trigonal Ag2CuRu (P3m1), keeping the Ag2CuAl lattice; DFT-PBEsol; computed band gap: 0.00 eV